Calculated properties

Task: estimate the DFT (r2SCAN) result for the (110) MnPd4 surface [I4/m] (outermost layer a half layer of Pd, subsurface Mn and, on the other side, outermost layer a half layer of Pd, subsurface Pd, Pd and Pd).
Answer: surface energy γ̄ (mean of top and bottom surfaces) 1.86 J/m2 and average tensile surface stress (τ11 + τ22)/2 1.6 N/m

Task: estimate the DFT (r2SCAN) result for the (010) Cu2CdSiSe4 surface [Pmn21] (outermost layer 2 Se, subsurface 2 Cu).
Answer: mean of the two principal surface stresses (tension positive) 0.3 N/m

Q: What does r2SCAN with HSE06 band edges give for an oxygen vacancy defect in La3InO6 [Cmc21] (8b position, fractional coordinates 0.16, 0.01, 0.27) (remark: further charges may be stable)?
A: The number of unpaired electrons in the +2 charge state is 0.00, the number of unpaired electrons in the +1 charge state is 1 and the number of unpaired electrons in the 0 charge state is 0.00.

Task: estimate the DFT (r2SCAN) result for the (110) Nd2NCl3 surface [Pbcn] (outermost layer a half layer of Cl, subsurface Cl, from the bulk band edges) (remark: 4f levels left out).
Answer: VBM depth below vacuum 6.29 eV